Calculated properties

Ge(100)-(2×1), with one Br on each dimer atom, etch step (*Ge)2(*GeBr)GeBr + HCl(g) → (*Ge)2GeBrCl + *GeHBr (HCl breaking the Ge-Ge dimer bond), 1.28 nm² cell
functional: r2SCAN+rVV10
remark: this method missed its lab check on barriers
activation barrier (from the adsorbed state): 1.90 eV
transition-state energy (relative to the separated reactants): 1.71 eV
reverse barrier: 1.19 eV

gas-phase addition W((CH3)3CN)2(N(CH3)2)2 + H2 → WH((CH3)3CNH)((CH3)3CN)(N(CH3)2)2
functional: transition-state theory with Eckart tunneling on PW6B95-D3(BJ)//ωB97X-D3(BJ)
remark: not checked against measurements; may be far slower at low pressure
log10 of the rate constant in cm³ molecule⁻¹ s⁻¹ (100 °C, high-pressure limit): -32.8
log10 of the rate constant in cm³ molecule⁻¹ s⁻¹ (200 °C, high-pressure limit): -28.7
log10 of the rate constant in cm³ molecule⁻¹ s⁻¹ (300 °C, high-pressure limit): -26.0
log10 of the rate constant in cm³ molecule⁻¹ s⁻¹ (400 °C, high-pressure limit): -24.0

an extra S atom in amorphous WSi2, in one cell, at the most stable site, with nearby atoms Si 2.19, Si 2.36, Si 2.36, W 2.47 Å away, without zero-point energy
functional: PBEsol on rescaled r2SCAN geometries
remark: not checked against measurements; a most stable site has a host atom moved to another place, and a lower one may have been missed; a learned potential made the glass
solution energy at the most stable site (per atom, from triplet S2 gas): -1.19 eV

Si–Si bond cleavage by water in the Si cluster model Si(OH)<sub>3</sub>-SiH(SiH<sub>3</sub>)<sub>2</sub> in the aqueous phase, extra explicit H2O: 3, medium: pure water, mechanism: associative
functional: LC-ωPBE-D3(BJ)/SMD//B3LYP-D4
remark: this method missed its lab check; the change with temperature is unreliable
log10 of the Eyring rate per bond in s⁻¹ (80 °C, in pure water): -3.2
log10 of the Eyring rate per bond in s⁻¹ (160 °C, in pure water): -2.0

ordered Hf<sub>0.5</sub>Zr<sub>0.5</sub>O<sub>2</sub> (space group P2<sub>1</sub>, #4), S-on-O substitution, ordered alloy, Wyckoff position 2a, neighbors: 2 Zr + 1 Hf + 1 O, mean distance 2.21 Å
functional: DD-RSH-CAM
remark: a further charge may be stable; a charge may not be stable
highest stable charge: 6 e

magnesium aluminate spinel, Be-on-Mg substitution
functional: DD-RSH-CAM
remark: the carriers may be the host's own; a charge may not be stable
highest stable charge: 2 e

gaseous Mg(vinyl)Cl, name: chloro(vinyl)magnesium
functional: binary-encounter-Bethe (BEB) theory on G0W0 levels//ωB97X-D3(BJ)
remark: not checked against measurements
total electron-impact ionization cross section at 12 eV: 0.642 Å²
total electron-impact ionization cross section at 15 eV: 2.45 Å²
total electron-impact ionization cross section at 20 eV: 5.32 Å²
total electron-impact ionization cross section at 30 eV: 8.97 Å²
total electron-impact ionization cross section at 50 eV: 11.5 Å²
total electron-impact ionization cross section at 70 eV: 11.7 Å²

amorphous In-Ga-O with In:Ga = 1:1, O atom (bonded to 3 In; 3.19 Å from the defect) at an O vacancy holding one H (charge +1; as H on metal; the missing O was bonded to 3 In and 1 Ga; nearest metals In at 2.0 Å, In at 2.1 Å, Ga at 2.4 Å, In at 2.6 Å and In at 3.8 Å)
functional: LAK on r2SCAN geometries
remark: such values missed their lab check; a learned potential made the glass
quadrupole coupling C_Q of ¹⁷O: 4.42 MHz

monoclinic hafnium oxide, S–Lu complex (S<sub>O</sub>–Lu<sub>Hf</sub>), global-minimum configuration found for each charge state
functional: DD-r2SCAN
remark: not checked against measurements
transition level above valence band (+1/-1): 2.69 eV
pressure coefficient of the transition level's height above the valence band (+1/-1): -25 meV/GPa
pressure coefficient of the transition level's depth below the conduction band (+1/-1): 32 meV/GPa

HfO<sub>2</sub> on (001) germanium, Hf atom (bonded to 6 O at 1.95 to 2.40 Å and 1 F at 2.43 Å; bonded to the added F; 2.2 Å into the amorphous HfO2 from the interface) at a Ge dangling bond (backed by three Ge) with added F (charge 0; at the interface) in a stack
functional: HSE06 ΔSCF
remark: atoms' shifts narrowly missed their lab check; one small model of the interface; the frozen core made Hf's shifts 21% too large in test molecules
core-level Hf 4f binding-energy shift (relative to the mean line inside the amorphous HfO2 without the defect): 0.64 eV

(101) α-cristobalite SiO<sub>2</sub> bearing 4.9 OCH<sub>3</sub> groups per nm², etch step (*O)3Si(OCH3) + HF(g) + H2O(g) → (*O)3SiF + CH3OH(g) + H2O(g) (HF replacing OCH3, with H2O as the proton's relay), computational cell spanning 1.63 nm² in the surface plane
functional: RPBE//r2SCAN+rVV10
remark: not checked against measurements
co-adsorption energy of both molecules before reaction (negative if bound): -0.57 eV
reaction energy (from the separated reactants to the separated products): -0.53 eV
reaction energy (from the separated reactants to the separated products, at the best site found): -0.57 eV
reaction energy (from the separated reactants to the adsorbed products, before desorption): 0.75 eV
desorption energy of both gaseous products: -1.28 eV

ZnSe (F-43m) with As on 6.25% of the Se sites (1.4×10²¹ cm⁻³), periodic array of neutral dopants, at the undoped r2SCAN lattice, no spin-orbit coupling
functional: LAK on r2SCAN geometries
remark: not checked against measurements
spectral weight kept by the unfolded band (at the Fermi surface): 58 %
share of the band on As (at the Fermi surface): 20 %
share of the band on the replaced atom before doping (at the Fermi surface): 4.8 %

outward diffusion of Si at the stepped Mo(321) surface, 1.8 Si atoms/nm², from its most stable site 2.15 to 4.3 Å deep to that on the surface
functional: RPBE on rescaled rev-vdW-DF2 geometries
remark: not checked against measurements; metastable, as a structure with a displaced host atom lies over 1 eV lower; a whole plane shifted sideways, so it may depend on the slab's size; a lower route may have been missed; the saddle leads to a state with a displaced host atom; not the effective barrier, as the route passes a lower minimum that would trap the atom
energy of the saddle point relative to the starting site (without zero-point energy): 0.05 eV

bare bixbyite In2O3(111), surface O atom (bonded to 3 In, and to Ti of the adsorbate; 0.5 Å below the adsorbate-free surface's top heavy atom; O-In 2.19 to 2.23 Å, O-adsorbate Ti 2.12 Å) beside reacted TiCl4 (split into Cl3Ti (on In and O) and Cl (on In)), coverage 0.56 per nm²
functional: r2SCAN ΔSCF on r2SCAN+rVV10 geometries
remark: its lab check passed, but had no case like this; other products may be lower
core-level O 1s binding energy (from the vacuum level of the adsorbate-free surface, calibrated to one measured line): 535.39 eV
core-level O 1s binding-energy shift (relative to the substrate's own line): 0.45 eV
initial-state part of the O 1s shift (relative to the substrate's own line): 0.44 eV
final-state (screening) part of the O 1s shift (relative to the substrate's own line): 0.01 eV

tetragonal TiAlN<sub>2</sub> (space group I4<sub>1</sub>/amd, #141), In-on-Ti substitution, chemically ordered alloy
functional: DFT (r2SCAN)
Bader charge of In: 1.74 e
magnetic moment of In: 0 μB
relaxation volume: 7.1 Å³
shortest In-N distance: 2.15 Å

clean β-Si<sub>3</sub>N<sub>4</sub>(0001) surface, C atom (in C2H6N; bonded to 3 H and N; 1.7 Å above the adsorbate-free surface's top heavy atom) of reacted Ti(NMe2)4 (split into C6H18N3Ti (on N and Si) and C2H6N (on Si)), at a coverage of 0.67/nm²
functional: HSE06 ΔSCF on r2SCAN+rVV10 geometries
remark: not checked against measurements; the surface is metastable, as it has a lower form; other products may be lower
core-level C 1s binding-energy shift (relative to C bonded to 3 H and N in gaseous Ti(NMe2)4, a mean over 8 such atoms): -0.47 eV

GeSe<sub>2</sub> glass, reaction Ge-Se + HCl → Ge-Cl + H-Se of one molecule with one Ge-Se bond, single representative site in the absence of the molecule, bond length 2.36 Å, bond angle 102° at Se, nearest neighbors 4 Se for the attacked Ge and 2 Ge for the leaving Se
functional: r2SCAN+rVV10
remark: a learned potential made the glass
Bader charge of the attacked Ge: 0.96 e
Bader charge of the leaving Se: -0.49 e

amorphous In-Zn-O with In:Zn = 1:3, Zn atom (with a share of the trapped electrons; neighbours O at 1.96, 2.06 and 2.08 Å; nearest metal Zn at 2.62 Å; 1.84 Å from the defect) at an O vacancy holding one H (charge -1; as H on metal; the missing O was bonded to 1 In and 3 Zn; nearest metals In at 1.5 Å, Zn at 1.8 Å, Zn at 1.9 Å, Zn at 2.2 Å and In at 3.3 Å)
functional: DFT (r2SCAN)
remark: a learned potential made the glass; it may ionize in a larger cell; metals trap two of the electrons, and in HSE06 such forms are almost never as stable as charge +1
gain of s electrons in the atom's sphere (relative to the same atom without the defect): 0.07

amorphous In-Zn-O with In:Zn = 1:1, O atom (bonded to 2 In and 2 Zn; 3.15 Å from the defect) at an O vacancy (charge 0; the missing O was bonded to 1 In and 3 Zn; nearest metals In at 1.9 Å, Zn at 2.0 Å, Zn at 2.3 Å, Zn at 2.4 Å and In at 2.9 Å)
functional: DFT (r2SCAN)
remark: such values missed their lab check; a learned potential made the glass; it may ionize in a larger cell; the sign means little, as η is near 1
quadrupole coupling C_Q of ¹⁷O: -1.65 MHz
field-gradient asymmetry η: 0.92

non-crystalline In–Ga–Zn oxide with [In]:[Ga]:[Zn] = 2:1:3, Zn atom (bonded to 4 O at 1.96 to 2.02 Å), quenched sample no. 3, free of defects
functional: LAK on r2SCAN geometries
remark: such values missed their lab check; a learned potential made the glass
quadrupole coupling C_Q of ⁶⁷Zn: 21.8 MHz

Cl-dosed clean W(110), 7.1 Cl atoms/nm², one impact of a neutral 25 eV Ar atom, incident along the normal, aimed at a point 0.1 Å from the highest atom, which is Cl, on a line that passes 0.08 Å from Cl 1.9 Å above the top and 1.30 Å from W 0.1 Å below the top, slab at 0 K, depths below the host's highest atom, negative above it
functional: r2SCAN molecular dynamics
remark: one trajectory, not a mean
kinetic energy of the projectile (at 78.7 fs): 0.80 eV
kinetic energy of the projectile (at 104.5 fs): 1.64 eV
kinetic energy of the projectile (at 125.9 fs): 1.70 eV
kinetic energy of the projectile (at 148.3 fs): 1.69 eV
kinetic energy of the projectile (at 170.6 fs): 1.69 eV
kinetic energy of the projectile (at 192.9 fs): 1.69 eV

P substituting for Ni at the (111) twin boundary in MnP-type NiSi, 2.63 solute atoms per nm²
functional: DFT (r2SCAN)
shortest P-Ni distance: 2.24 Å
shortest P-Si distance: 2.37 Å
Bader charge of the P solute: -0.92 e
expansion normal to the boundary, relative to the clean one: 0.27 Å

amorphous In-Ga-O with In:Ga = 1:2, O atom (bonded to 1 In and 2 Ga; 3.91 Å from the defect) at an O vacancy (charge +2; the missing O was bonded to 2 In and 1 Ga; nearest metals Ga at 2.0 Å, In at 2.1 Å, In at 2.5 Å, In at 3.0 Å and In at 3.2 Å)
functional: DFT (r2SCAN)
remark: such values missed their lab check; a learned potential made the glass
quadrupole coupling C_Q of ¹⁷O: 3.92 MHz
field-gradient asymmetry η: 0.49

*CHOH → *CH + *OH on the Al-terminated (10-11) facet of Ni<sub>2</sub>Al<sub>3</sub>
functional: optB88-vdW//rev-vdW-DF2
remark: the same calculation in rev-vdW-DF2 missed its lab check
activation barrier from the adsorbed reactant: 0.22 eV

InGaZnO<sub>4</sub> in the amorphous phase, Ga atom (bonded to 6 O; to 5 O without the defect; 3.49 Å from the defect) at an O vacancy with one H 3.5 Å away (charge -1; as H on metal; the missing O was bonded to 3 In and 1 Zn; the metals nearest to the vacant site are Zn at 1.5 Å, Zn at 1.7 Å, Zn at 1.8 Å, Zn at 2.4 Å and Zn at 3.2 Å)
functional: LAK on r2SCAN geometries
remark: such values missed their lab check; a learned potential made the glass; metals trap two of the electrons, and in HSE06 such forms are almost never as stable as charge +1; includes a lasting rearrangement of the glass
quadrupole coupling C_Q of ⁷¹Ga: 14.7 MHz

adlayer of Cp on Al/Cu-terminated θ-CuAl2(101), 1.88 nm² of surface per periodic cell
functional: RPBE//rev-vdW-DF2
remark: not checked against measurements; the surface itself rearranges
mean formation energy per adsorbate (3.7 per nm², against CH4(g) and H2(g)): 7.02 eV

wurtzite GaN (space group P63mc), As on N's site next to interstitial H, charge 0, spin 1/2, about Cs symmetry, nucleus: N with 4 Ga at 1.93 to 1.97 Å, 1.97 Å from the atom with the most spin
functional: hybrid DFT (HSE06)
remark: this charge is never the stable one
isotropic ¹⁴N hyperfine coupling a: 32.0 MHz
axial ¹⁴N hyperfine coupling b (A∥ = a + 2b): 2.83 MHz
quadrupole coupling eQVzz/h of ¹⁴N: 0.37 MHz
field-gradient asymmetry η: 0.73
net spin on the atom (in its Voronoi cell): 0.065 electrons
net s spin on the atom (in its PAW sphere): 0.011 electrons

beta-gallium oxide, Re-on-Ga substitution, on Ga bonded to 4 O at 1.84 Å on average, magnetization 0 μB per cell at charge +4 and 1 μB per cell at charge +3, not the lowest-energy form at charge +3
functional: DFT (r2SCAN)
remark: one vibration describes it poorly; such barriers missed their lab check, and real ones can be far lower
Marcus capture barrier (electron capture at charge +4): 0.39 eV

amorphous In-Zn-O with In:Zn = 1:2, O atom (bonded to 4 Zn; 3.32 Å from the defect) at an O vacancy holding one H (charge -1; as H on metal; the missing O was bonded to 3 Zn; nearest metals Zn at 1.7 Å, Zn at 1.7 Å, Zn at 2.8 Å, Zn at 3.1 Å and In at 3.1 Å)
functional: HSE06 on r2SCAN geometries
remark: such values missed their lab check; a learned potential made the glass; it may ionize in a larger cell; metals trap two of the electrons, and in HSE06 such forms are almost never as stable as charge +1; includes a lasting rearrangement of the glass
quadrupole coupling C_Q of ¹⁷O: 2.22 MHz

Ir-site Ni at the [1-10] symmetric tilt Σ3 (111) grain boundary in CsCl-type IrAl, solute on the most highly compressed Ir site, 0.62 nm² of boundary per solute atom
functional: DFT (r2SCAN)
remark: not checked against measurements
segregation energy from a substitutional site in bulk IrAl (negative if bound): 0.19 eV

cubic cobalt disilicide (CoSi<sub>2</sub>) (space group Fm-3m, #225), added Sn atom, occupying a Si site after displacing its Si atom
functional: DFT (r2SCAN)
Bader charge of Sn: 0.53 e
magnetic moment of Sn: 0 μB
relaxation volume: 21.8 Å³
shortest Sn-Co distance: 2.41 Å
shortest Sn-Si distance: 2.53 Å

InAlP<sub>2</sub> (space group P-4m2) in which Mg replaces 3.12% of the Al atoms (3.4×10²⁰ cm⁻³), ordered-alloy model without spin-orbit coupling, periodic arrangement of neutral dopant atoms, undoped bulk r2SCAN cell dimensions
functional: DFT (r2SCAN)
remark: not checked against measurements
dopant scattering potential for holes (rms matrix element times cell volume, between states 0.48 Å⁻¹ apart and 0.17 eV from the band edge): 100 eV Å³